First-principles data

## Ni4Co2FeMn [Pmm2, no. 25], uniaxial strain ∥ [100]: -2%
DFT-PBEsol results
average DOS within approximately ±0.2 eV of the Fermi level: 1.025 states/eV per atom
spin polarization near the Fermi level: -27.42 %
maximum spin magnetic moment on a single atom: 3.058 Bohr magnetons